First-principles data

According to WC, NbPt3 (space group I4/mmm) has an electronic DOS in a window of about ±0.2 eV centered on the Fermi energy of 0.522 states/eV per atom and a ⟨vF⟩ of 4.613 10⁵ m/s. According to Stillinger-Weber (force field), orthorhombic Zn₃Hg₃SeTe₅ (space group Pmm2, orthorhombic) (remark: without LO-TO splitting) has a highest Γ-point phonon frequency of 291 1/cm. At the DD-r2SCANH+SOC level, tetragonal TaBiO₅ (space group P4/n, tetragonal) shows a computed Eg^dir of 2.522 eV. At the PBEsol level, monoclinic CuAgGa₂O₄ (space group P2/m, monoclinic) shows a K0 of 160 GPa.